DFT results

When GaAlN₂ in Pmmn, no. 59 (pressure: 8 GPa) is calculated with DFT-PBEsol, the lowest optical phonon at the zone centre (negative if imaginary) is 163.5 cm⁻¹, the mean lattice thermal conductivity at 300 K is 24.38 W/(m K) and the mean lattice thermal conductivity at 300 K with a single isotope of each element is 24.56 W/(m K). We ran r2SCAN+D3(BJ) on ZrTiSe4 in P2/m (-3% uniaxial strain along [010]) and found that its lowest optical phonon at the zone centre (negative if imaginary) is -80.92 cm⁻¹. When Ba₃HfSn₂O₉ in P3̄m1, no. 164 is calculated with DFT-r2SCAN, the lattice constant a is 5.862 Å, the lattice constant c is 7.181 Å, the density is 7.551 g/cm³ and the mean distance to the nearest neighbour is 2.239 Å. When MnFe in P4/mmm, no. 123 is calculated with DFT-PBEsol, the volume is 10.1 Å³ per atom.